Simulation summary

Crystal; System; Theory; Remark; Barrier height from the separately adsorbed reactants [eV]
the reaction Ru(CH2CHCH2)2(cod)* + O* → Ru(CH2CHCH2)2* + cyclo[CH(O)CH2CH2CHCHCH2CH2CH]* on Ru(0001) precovered with 7.5 O per nm²; 1.59 nm² cell, cod: 1,5-cyclooctadiene; rev-vdW-DF2; "this method missed its lab check on clean surfaces' barriers; only an estimate, as no saddle converged"; 3.72